Simulation summary

HSE06 on r2SCAN+rVV10 geometries run on 2H-MoSe₂ (P63/mmc) doped on the Mo site to Nb/(Nb + Mo) = 12.5% (2.0×10²¹ cm⁻³), bulk layered host at its undoped r2SCAN+rVV10 lattice constants, regularly spaced neutral dopants, without spin-orbit effects (remark: not checked against measurements) finished: energy of the conduction valley at 0.25 of the way from K to H relative to the band edge (undoped host) = 0.171 eV, change on doping in the energy of the conduction valley at 0.25 of the way from K to H relative to the band edge = 0.034 eV, depth of the valence valley at K below the valence band edge (undoped host) = 0.274 eV, change on doping in the depth of the valence valley at K below the valence band edge = 0.081 eV
optB88-vdW//rev-vdW-DF2 run on reaction Mo((CH3)3CN)2(N(CH3)2)(NH3)* → Mo((CH3)3CN)2(HN(CH3)2)(NH2)* on Mo/N-terminated β-Mo2N(001) (remark: this method puts whole depositions too far uphill; the program warned about an electronic state) finished: surface reaction energy ΔE, each adsorbate in its own cell = -0.12 eV
r2SCAN+rVV10//rev-vdW-DF2 run on decomposition SiH₃CH₃* → SiH₂CH₃* + H* over Si-terminated PtSi(011), indexed with b < a < c (remark: the same calculation in rev-vdW-DF2 missed its lab check) finished: activation energy (Ea) relative to the adsorbed reactant state = 0.23 eV, transition-state energy relative to the gas-phase reactant = -0.10 eV
RPBE run on Ni [Fm-3m], Cl trapped at a vacancy, ferromagnetic, Cl next to 12 Ni finished: Cl LVM energy (lowest of 3 modes, fixed host) = 12 meV, Cl vibrational energy ħω (middle of three modes, frozen host lattice) = 12 meV, highest Cl vibrational frequency ħω in the rigid-lattice approximation = 17 meV
HSE06 on r2SCAN geometries run on amorphous InZnO_x (In/Zn = 1/1), In atom (bonded to 6 O at 2.16 to 2.38 Å), non-defective cell, melt-quench realization 3 (remark: such values missed their lab check, which had only other elements; a learned potential made the glass) finished: ¹¹⁵In quadrupole coupling C_Q (eQV_zz/h) = -155 MHz
r2SCAN+rVV10 run on Ti_Al substitutional defect at the 180° DW on (213̄0) in wz-AlN, kinked IDB*, kink spacing 2½ cells, migrating by kink motion, charge state +1, one defect per 82 Å² of wall (remark: not checked against measurements; uncorrected for its images' field, which can attract the wall) finished: defect-to-DW binding energy (positive means attraction) = 0.077 eV, absolute difference in defect energy between the two domains = 0.000 eV
transition-state theory on r2SCAN+rVV10 run on OH-covered Cu₂O(100) (5.6 bridging OH per nm²), a model for native Cu oxide, reaction C4H9S* + H2O → BuSH + OH* at a full inhibitor layer of butanethiol (bound by BuSH + OH* → C4H9S* + H2O; 5.6 per nm²), 1.43 nm² periodic slab, gas held at 10 Pa (remark: this method missed its lab check on layers' densities and losses) finished: Arrhenius activation energy of the reaction from the adsorbed state at 250 °C = 1.75 eV, log10 of the attempt frequency for reaction from the adsorbed state in s⁻¹ at 250 °C = 9.7, log10 of the forward rate constant from the adsorbed state (s⁻¹) at 250 °C = -7.2, log10 of the fraction of impinging molecules that react at 250 °C = -19.9
harmonic transition-state theory on rev-vdW-DF2 run on reaction TiCl4* + Si* → TiCl3* + SiCl* on Si-terminated TiSi(210) (axes b < c < a) (remark: this method missed its lab check on barriers; a lower minimum lies just before the saddle) finished: log10 of the forward rate constant in site⁻¹ s⁻¹ at 200 °C and unit coverages = 3.3, log10 of the forward rate constant in site⁻¹ s⁻¹ at 300 °C and unit coverages = 4.9, log10 of the forward rate constant in site⁻¹ s⁻¹ at 400 °C and unit coverages = 6.0
HSE06 ΔSCF run on SiO2 on the polar faces of GaN, N atom (bonded to 1 H at 1.00 Å and 3 Ga at 1.95 to 1.96 Å; bonded to the added H; 6.2 Å into the GaN from the interface at the N face (000-1) of GaN) at interstitial H (charge +1; 5.2 Å into the GaN from the interface at the N face (000-1) of GaN) in a stack (remark: atoms' shifts narrowly missed their lab check; one small model of the interface) finished: N 1s CLS vs. the mean BE in the defect-free GaN interior = 1.20 eV
r2SCAN meta-GGA run on LuNiC₂ (lutetium nickel carbide) [Amm2] (remark: not checked against measurements; the lattice has imaginary phonons at 295 K in one or more functionals) finished: ballistic conductance per unit area across the (001) plane = 0.171 ×10¹⁵ S/m², ballistic conductance per unit area across the (100) plane = 0.584 ×10¹⁵ S/m², ballistic conductance per unit area across the (010) plane = 0.265 ×10¹⁵ S/m², ballistic conductance per unit area across the (110) plane = 0.469 ×10¹⁵ S/m², ballistic conductance per unit area across the (101) plane = 0.510 ×10¹⁵ S/m², ballistic conductance per unit area across the (011) plane = 0.236 ×10¹⁵ S/m²
HISS run on oxygen vacancy in 5:1:6 amorphous In-Ga-Zn oxide (In:Ga:Zn cation ratio), averaged across samples (remark: a learned potential made the glass; not checked against measurements; some of its traps are shallow in r2SCAN, and may ionise in a larger cell) finished: energy separation EC − ET for the +2/0 transition between the lowest-energy sites of the two charge states = -0.12 eV
ωB97M-V//PBE0-D3(BJ) run on gas-phase reaction Si(nPr)F3 → SiHF3 + propene (remark: not checked against measurements) finished: ΔH‡ (298 K), one step = 325.9 kJ mol⁻¹, one-step activation free energy at 298 K and 1 bar = 327 kJ mol⁻¹, one-step activation free energy at 500 K and 1 bar = 328 kJ mol⁻¹, one-step activation free energy at 700 K and 1 bar = 328 kJ mol⁻¹